r2SCAN predicts that Y2Sc2AlInN6 [P2/m, #10] ((001) plane strained biaxially by -1.5%) has a strain-induced change in total energy of 8.269 meV atom⁻¹ and a mean in-plane normal stress in the tension-positive convention of -7.045 GPa.

PBE predicts that Sr2HfTiO6 [Amm2, #38] (-1% strain applied along the [010] axis) has a strain-induced change in total energy of 0.999 meV atom⁻¹ and a σ (uniaxial, tension positive) of -2.208 GPa.

CHGNet 0.3.0+D3(BJ) (machine-learned potential) predicts that In2Ga2AlN5 [C222_1, #20] (-0.5% strain applied along the [010] axis) has a strain-induced change in total energy of 0.061 meV atom⁻¹ and a σ (uniaxial, tension positive) of -0.282 GPa.

r2SCAN gives Nb3Au [Pm-3n] (-3% uniaxial strain along [111], other dimensions held) a strain-induced change in total energy of 13.69 meV atom⁻¹ and a σ (uniaxial, tension positive) of -8.372 GPa.

PBEsol+U gives barium zinc oxysulfide [Cmcm, #63] (-3% uniaxial deformation along [100], cell otherwise fixed) a strain-induced change in total energy of 7.965 meV atom⁻¹ and a σ (uniaxial, tension positive) of -4.641 GPa.

PBEsol gives W3Mo [P2/m, #10] ([001]–[010] shear strain: +4.5%) a strain-induced change in total energy of 14.79 meV atom⁻¹ and a shear stress of 6.498 GPa.

r2SCAN predicts that Ge2Sb2Te5 [Cm] (+3% uniaxial strain along [001], other dimensions held) has a strain-induced change in total energy of 4.659 meV atom⁻¹ and a σ (uniaxial, tension positive) of 1.472 GPa.

rigid-ion Morse (force field) gives zirconia [Pbcn, #60] ([100]–[001] shear strain: +6.75%) a strain-induced change in total energy of 27.27 meV atom⁻¹ and a shear stress of 10.09 GPa.

PET-OMAD-S (machine-learned potential) gives FeB-type titanium monoboride ((001) plane strained biaxially by -0.8%) a strain-induced change in total energy of 1.935 meV atom⁻¹ and a mean in-plane normal stress in the tension-positive convention of -3.738 GPa.

PBE predicts that MgZn3S4 [P-43m] (-1.5% biaxial strain in the (111) plane) has a strain-induced change in total energy of 4.389 meV atom⁻¹ and a mean in-plane normal stress in the tension-positive convention of -2.033 GPa.

GFN1-xTB (tight binding) gives gamma-CuBr [F-43m] (+2% biaxial strain in the (111) plane) a strain-induced change in total energy of 4.304 meV atom⁻¹ and a mean in-plane normal stress in the tension-positive convention of 1.411 GPa.

rigid-ion Morse (force field) gives BaSrTi2O6 [P4mm] (+3% biaxial strain in the (001) plane, other dimensions held) (remark: doubtful) a strain-induced change in total energy of 23.25 meV atom⁻¹ and a mean in-plane normal stress in the tension-positive convention of 9.194 GPa.

MACE-MPA-0 (machine-learned potential) predicts that a two-dimensional structure of indium monosulfide (-1.5% in-plane uniaxial strain perpendicular to the shortest lattice vector) has a strain-induced change in total energy of 1.410 meV atom⁻¹ and an in-plane uniaxial stress (+ tensile, − compressive) of -0.886 N/m.

PBEsol gives Sn2GeTe3 [P-3m1] (+2% uniaxial strain along [0001]) (remark: doubtful) a strain-induced change in total energy of 1.776 meV atom⁻¹.

PET-OMAD-S (machine-learned potential) gives NiWMo2 [Cmm2] (+1.6% uniaxial strain along [100]) a strain-induced change in total energy of 2.526 meV atom⁻¹ and a σ (uniaxial, tension positive) of 3.599 GPa.

PBEsol predicts that In2TeS [Fmmm, #69] ((001) plane strained biaxially by +1%) has a strain-induced change in total energy of 0.990 meV atom⁻¹ and a mean in-plane normal stress in the tension-positive convention of 0.554 GPa.

PET-OMAD-S (machine-learned potential) predicts that ZrTiTa2Ir4Si4 [Pm, #6] ((001) plane strained biaxially by -3%) has a strain-induced change in total energy of 32.43 meV atom⁻¹ and a mean in-plane normal stress in the tension-positive convention of -12.14 GPa.

PBEsol gives ScSbGe2Te2 [P4mm] (+0.5% biaxial strain in the (001) plane) a strain-induced change in total energy of 0.412 meV atom⁻¹ and a mean in-plane normal stress in the tension-positive convention of 0.602 GPa.

PBEsol predicts that BaSrHfTiO6 [Pmmm, #47] ((100) plane strained biaxially by -2%) has a strain-induced change in total energy of 13.63 meV atom⁻¹ and a mean in-plane normal stress in the tension-positive convention of -8.699 GPa.

rigid-ion Morse (force field) gives GeSi3O8 [Cmmm, #65] (+3% (001) biaxial strain, out-of-plane dimension fixed) a strain-induced change in total energy of 25.07 meV atom⁻¹ and a mean in-plane normal stress in the tension-positive convention of 13.88 GPa.

CHGNet 0.3.0 (machine-learned potential) gives a two-dimensional structure of ZrSnSe2Te2 (uniaxially strained by +1.2% along a shortest lattice vector) a strain-induced change in total energy of 0.225 meV atom⁻¹ and an in-plane uniaxial stress (+ tensile, − compressive) of 0.150 N/m.

LDA predicts that Hg2SeTe [R3m] (+3% biaxial strain in the (10-10) plane, other dimensions held) has a strain-induced change in total energy of 18.28 meV atom⁻¹ and a mean in-plane normal stress in the tension-positive convention of 2.952 GPa.

PBEsol gives LuAgZnP2 [P3m1, #156] (+2% strain applied along the [0001] axis) a strain-induced change in total energy of 2.577 meV atom⁻¹ and a σ (uniaxial, tension positive) of 2.315 GPa.

PET-MAD-S 1.6 (machine-learned potential) predicts that Mg2CdHg2Te5 [I-4m2, #119] (+3% (110) biaxial strain, out-of-plane dimension fixed) has a strain-induced change in total energy of 14.47 meV atom⁻¹ and a mean in-plane normal stress in the tension-positive convention of 2.098 GPa.